rhombohedral Ba2PBr (R-3m, No. 166), gap: G0W0, wavelength: 450, thickness: 500 | r2SCAN+rVV10 with independent particles and G0W0's gap, where absorption reaches 1 per μm | photon energy at which the absorption coefficient reaches 1 μm⁻¹: 2.33 eV
tetragonal In4SbP3 (P-4m2, No. 115), gap: HSE06, wavelength: 589, thickness: 500 | r2SCAN with independent particles and HSE06's gap, where absorption reaches 1 per μm | photon energy at which the absorption coefficient reaches 1 μm⁻¹: 0.62 eV
monoclinic CuGe4P3 (Pc, No. 7), gap: HSE06, wavelength: 589, thickness: 500 | r2SCAN with independent particles and HSE06's gap, where absorption reaches 1 per μm | photon energy at which the absorption coefficient reaches 1 μm⁻¹: 1.33 eV
monoclinic K2AgAuCl6 (C2/m, No. 12), gap: HSE06, wavelength: 589, thickness: 500 | r2SCAN+rVV10 with independent particles and HSE06's gap, where absorption reaches 1 per μm (remark: by direct transitions alone, 0.10 eV above the indirect gap) | photon energy at which the absorption coefficient reaches 1 μm⁻¹: 1.11 eV
monoclinic RbTlSbF5 (Cm, No. 8), gap: HSE06, wavelength: 589, thickness: 500 | r2SCAN+rVV10 with independent particles and HSE06's gap, where absorption reaches 1 per μm (remark: by direct transitions alone, 0.18 eV above the indirect gap) | photon energy at which the absorption coefficient reaches 1 μm⁻¹: 5.11 eV
orthorhombic KLi2TaO4 (Ama2, No. 40), gap: HSE06, wavelength: 589, thickness: 500 | r2SCAN with independent particles and HSE06's gap, where absorption reaches 1 per μm (remark: by direct transitions alone, 0.79 eV above the indirect gap) | photon energy at which the absorption coefficient reaches 1 μm⁻¹: 6.74 eV
Ba7O2H7Cl3 (R3m), gap: HSE06, wavelength: 589, thickness: 500 | r2SCAN+rVV10 with independent particles and HSE06's gap, where absorption reaches 1 per μm (remark: by direct transitions alone, 1.60 eV above the indirect gap) | photon energy at which the absorption coefficient reaches 1 μm⁻¹: 2.65 eV
cubic La3Cu3Sb4 (I-43d, No. 220), gap: HSE06, wavelength: 589, thickness: 500 | r2SCAN+rVV10 with independent particles and HSE06's gap, where absorption reaches 1 per μm (remark: by direct transitions alone, 0.18 eV above the indirect gap) | photon energy at which the absorption coefficient reaches 1 μm⁻¹: 0.72 eV